Calculated properties

Crystal & Symmetry & Method & Bulk modulus K [GPa] \\
\hline
CuNOF4 & P-1 & r²SCAN+rVV10 & 28 \\
RbBiSb & C2/m & r²SCAN & 15 \\
CdSb2Se2S2 & Pnma & r²SCAN+D4 & 30 \\
TiNb$_{3}$ & R$\bar{3}$m & r²SCAN & 155 \\
TaVIr$_{2}$Ge$_{2}$ & P$\bar{4}$m2 & r²SCAN & 208 \\
MgAl$_{2}$As$_{2}$Se & Pmn2$_{1}$ & r²SCAN+rVV10 & 67 \\
BP$_{4}$O$_{7}$N$_{3}$ & Cc & r²SCAN & 60 \\
AgMn$_{2}$InSe$_{4}$ & I$\bar{4}$ & r²SCAN+rVV10 & 54 \\
Sm3VO7 & P21/c & r²SCAN & 120 \\
Zn$_{2}$GaAl$_{3}$ & P$\bar{3}$m1 & r²SCAN & 85 \\
SrBe$_{2}$B & Cmmm & r²SCAN+rVV10 & 62 \\
TaAu$_{2}$ & Cmcm & r²SCAN+rVV10 & 210 \\
famatinite Ga$_{3}$AlAs$_{4}$ & - & r²SCAN+rVV10 & 76 \\
MgSi2B2 & P-3m1 & r²SCAN+rVV10 & 97 \\
Sr$_{4}$Ag$_{2}$HgCd$_{3}$V$_{6}$O$_{24}$ & C2/c & r²SCAN & 95 \\
Cs$_{4}$MgBi$_{2}$ & Pbca & r²SCAN & 9 \\
Bi$_{4}$CuRh$_{4}$SnIr$_{3}$Te$_{3}$Se$_{8}$ & R3 & r²SCAN+rVV10 & 116 \\
TaMo$_{2}$S$_{6}$ & Cmcm & r²SCAN & 44 \\
AgCdGaTeSe2 & C2221 & r²SCAN & 50 \\
Mo$_{2}$O$_{3}$F & P2$_{1}$ & r²SCAN & 204 \\
Cs$_{2}$TlCu$_{3}$O$_{3}$ & I$\bar{4}$ & r²SCAN+U & 19 \\
Sc2Sb & P4/nmm & r²SCAN & 77 \\
Ti$_{2}$V$_{2}$W$_{2}$Zn & I4/mmm & r²SCAN & 177 \\
Rb2GaAlSn4 & P21 & r²SCAN & 36 \\